DFT results

Sn2GeMgO4, sheet by HSE06@PBE (remark: doubtful) → valence band maximum below the vacuum level 5.3 eV
molybdenum sulfide MoS2, two-dimensional (2D) nanosheet, strained -1.6% along both in-plane axes by HSE06 → valence band maximum below the vacuum level 6.3 eV
GeSb2Te4, two-dimensional (2D) nanosheet by PBE (remark: doubtful) → valence band maximum below the vacuum level 4.5 eV
I2Te2Zr, two-dimensional (2D) nanosheet, in the unit cell of ThTe2I2 by PBEsol → valence band maximum below the vacuum level 5.3 eV